Computed values

hexagonal WSi [P6̄m2] was studied in optB88-vdW, where its volume equals 15.2 A^3/atom.
When unstrained AlSb (zincblende, F-43m) is measured, the hole mass is 0.4 m_e (300 K). B3 aluminium antimonide (shear strain of +3.6% between the [001] and [110] directions) was studied in mBJ, where its harmonic average of the effective mass of holes over crystal directions equals 0.239 m0.
When unstrained NaCl (rock-salt, Fm-3m) is measured, the band gap is 8.5 eV (approximate). Within DFT-HSE06, rock-salt NaCl (under biaxial strain of +0.75% in the (001) plane) is found to have a calculated bandgap of 6.55 eV.
tetragonal PtCoNiAl₃ [P4mm] was studied in DFT-PBEsol, where its bulk modulus B0 equals 190 GPa.
Within DFT-PBEsol, Cd2STe [P-4m2] is found to have a Voigt–Reuss–Hill shear modulus of 14.87 GPa, an aggregate Young's modulus Y (VRH) of 40.59 GPa, a C11 of 76.84 GPa, a C12 of 30.59 GPa and a C13 of 43.56 GPa.
Within PET-OMAD-S (machine-learned potential), tetragonal Ti₂FeRe [P4/mmm] is found to have a volume of 13.7 A^3/atom.
hexagonal beryllium [P6₃/mmc] was studied in DFT-PBEsol, where its near-Fermi-level density of states (DOS, window half-width ≈ 0.2 eV) equals 0.059 states/eV per atom, its free-carrier plasma energy averaged over all directions equals 5.671 eV, its ωp (basal plane) equals 6.059 eV, its c-axis Drude plasma frequency equals 4.801 eV, its product of resistivity and electron mean free path, averaged over directions equals 19.28 10⁻¹⁶ Ω m² and its product of resistivity and electron mean free path in the ab plane equals 17.30 10⁻¹⁶ Ω m².
Experiment gives KF (Fm-3m) a bulk modulus of 31.9 GPa (cubic, single crystal, 298 K, derived from single-crystal elastic constants). Within DFT-PBEsol, carobbiite (potassium fluoride) is found to have a bulk modulus B0 of 34 GPa.